Computed values

According to PBE, HfSi₅C₆ (R3, no. 146) has a ρ of 4.794 g/cm³, an average nearest-neighbor distance ⟨dNN⟩ of 1.910 angstrom, a length of lattice vector a of 5.558 angstrom, a cell parameter along the c axis of 15.18 angstrom and an average nearest-neighbor distance at the 4-coordinate Hf site of 2.156 angstrom.
According to PBEsol, ordered Ba₀.₅Sr₀.₅HfO₃ (Fm3̄m, no. 225) (+3% biaxial strain in the (001) plane) has a ρ of 7.600 g/cm³, an average nearest-neighbor distance ⟨dNN⟩ of 2.259 angstrom, a distance from strontium to the closest atom in its first coordination shell of 2.950 angstrom, a maximum first-shell bond length around strontium of 3.011 angstrom and a strain perpendicular to the (001) plane of -1.227 %.